First-principles data

We ran HSE06 ΔSCF on r2SCAN geometries on the oxygen-germanium pair (O_i–Ge_Al) in corundum (aluminum oxide) (charge -3, atom: Ge with 7 O at 1.98 to 2.54 Å, part of the defect) (remark: such values missed their lab check) and found that its ΔEB(Ge 2p) relative to Ge_Al (q = +1) is -4.14 eV.

When the reaction Rh(CO)(PH3)(g) + e⁻ → Rh(PH3)⁺(g) + CO(g) + 2e⁻ is calculated with B2GP-PLYP-D3(BJ)//ωB97X-D3(BJ) (remark: not checked against measurements), the thermochemical threshold Eth(0 K) is 8.83 eV.

We ran PBEsol on Ba3Pt4Al4 (Cmcm, no. 63) (structure optimized with r2SCAN, axes chosen so that c > a > b) and found that its mean Fermi velocity vF is 3.66 ×10⁵ m/s.

We ran r2SCAN+rVV10 on p-toluidine adsorbed on amorphous HfO2 film surface with an areal OH density of 6.7/nm² (in-plane cell area 1.19 nm²) (remark: one patch of a glass that a learned potential made) and found that its shortest N–Hf distance between the molecule and the surface (N in the molecule, Hf in the surface) is 2.46 Å, its shortest H–O distance between the molecule and the surface (H in the molecule, O in the surface) is 1.94 Å and its total Bader charge of the adsorbed molecule is 0.05 e.

When a free-standing fluorite (Fm-3m) CeO2(110) slab with 8 cation layers (2 O replaced by NH on each surface per 42 Å² cell) is calculated with one-shot HSE06 on r2SCAN+rVV10 orbitals and geometries (remark: this method missed its lab check; sensitive to the arrangement of H; the k-mesh can miss a band edge), the ionisation energy from the bulk band edge (mean of both faces) is 6.05 eV.

We ran transition-state theory on rev-vdW-DF2 on r2SCAN+rVV10 geometries on a single helium atom on a suspended graphene membrane with one six-membered ring removed and the 6 pore-rim atoms replaced by nitrogen (remark: not checked against measurements; rough, by a factor of ten or more; no tunnelling) and found that its log₁₀ of the per-pore translocation rate in s⁻¹ from gas at 25 °C and 1 bar is 5.9 and its log₁₀ of the per-pore translocation rate in s⁻¹ from gas at 400 °C and 1 bar is 6.9.

We ran r2SCAN on HSE06 geometries on a manganese substitutional on silicon (Mn_Si) in 4H-silicon carbide (4H polytype, charge +1, spin 1, on the hexagonal site of Si, about C3v symmetry, nucleus: C with 4 Si at 1.88 to 1.90 Å, 4.73 Å from the atom with the most spin, mean of 3 alike) (remark: may be spin-contaminated; in a test radical the isotropic part was over 25% off the all-electron value) and found that its ¹³C Fermi contact term a is -0.22 MHz and its dipolar part of the ¹³C hyperfine interaction, (A∥ − A_iso)/2 is -0.18 MHz.

We ran DD-r2SCAN on a silicon substitutional on nitrogen (Si_N) in wurtzite aluminum nitride (μ_tot(q = +1) = 2 μB, μ_tot(q = 0) = 1 μB) and found that its trap level Et − Ev (+/0) is 2.77 eV and its trap depth Ec − Et (+/0) is 3.87 eV. As measured, AlN (P63mc) has a defect level below the conduction band of 250 meV (for Si, donor ionization energy) and a defect level below the conduction band of 0.32 eV (for Si, donor, activation energy, Hall effect).

When an isolated neutral Be–Mn atom pair (lowest-energy state found, ratio of the interatomic potential to the unscreened nuclear repulsion) is calculated with scalar-relativistic r2SCAN (remark: not checked against measurements), the screening function φ(0.1 Å) is 0.509, the screening function φ(0.125 Å) is 0.447, the screening function φ(0.15 Å) is 0.395, the screening function φ(0.2 Å) is 0.309, the screening function φ(0.25 Å) is 0.240 and the screening function φ(0.3 Å) is 0.188.

When gaseous NHCl2 (name: dichloroamine) is calculated with CCSD(T)//ωB97X-D3(BJ) (remark: not checked against measurements), the adiabatic IP is 9.61 eV, the adiabatic electron affinity (anion is a weakly bound complex of fragments) is 2.28 eV and the vertical electron detachment energy of the weakly bound anionic fragment complex is 4.31 eV.

We ran ωB97M-V//ωB97X-D3(BJ) on the gas-phase abstraction Ru(C6H6)(chd) + OH → Ru(cyclo[CH2CHCHCHCHCH])(C6H6) + H2O (chd: 1,3-cyclohexadiene) (remark: this method missed its lab check on activation energies; part of the path wasn't followed, so the barrier may be higher) and found that its enthalpy of activation at 298 K (doublet pathway, from separated reactants) is -58.2 kJ/mol.

When Pd5ZnSe (P4/mmm) (r2SCAN structure) is calculated with r2SCAN + Boltzmann transport with a constant relaxation time (remark: this method missed its lab check on Hall coefficients for a constant mean free path; a component's sign depends on the scattering that is assumed), the initial slope dρ_H/dB of the ordinary Hall resistivity for B ∥ a at 295 K (negative if electron-like) is 4.72 ×10⁻¹⁰ m³/C, the weak-field ordinary Hall constant at 295 K for a c-axis field (positive if hole-like) is 2.87 ×10⁻¹⁰ m³/C and the ordinary Hall coefficient R0 in the weak-field limit at 295 K, averaged over directions (negative for electron-like carriers) is 4.11 ×10⁻¹⁰ m³/C.

We ran r2SCAN+rVV10//rev-vdW-DF2 on the decomposition of surface-bound CH2CCHCCH2 to surface-bound CH2CCHCCH and hydrogen adatom on Mo(111) (remark: the same calculation in rev-vdW-DF2 missed its lab check) and found that its ETS − EIS, with the adsorbed reactant as initial state is 0.34 eV.

We ran HSE06 + Boltzmann transport with a constant mean free path on D019 MoRh3 (P63/mmc) (r2SCAN structure) (remark: the same calculation in r2SCAN missed its lab check) and found that its apparent carrier conc. n_Hall at 295 K (from magnitude of avg. RH) is 6.76 ×10²² cm⁻³ and its Hall-effect mobility at 295 K per nm of carrier mean free path is 0.977 cm² V⁻¹ s⁻¹.

When the etch step (*Ge)GeCl3 + Cl2(g) → *GeCl + GeCl4(g) (Cl2 breaking the last Ge-Ge back bond; once the site has reacted with 2 Cl2) on dimer-reconstructed Ge(100)-(2×1) surface with each dimer atom capped by one Cl (1.28 nm² slab cell) is calculated with ωB97M-V//r2SCAN+rVV10 (remark: not checked against measurements; includes the strain of a crowded layer), the E_rxn, isolated reactants to isolated products is -3.00 eV.

When a pair of substitutional magnesium (replacing copper) and interstitial boron atoms in Cu (copper) (Fm-3m, no. 225) (108-atom host supercell) is calculated with r²SCAN, the Mg–B separation in the most stable configuration found is 2.90 Å.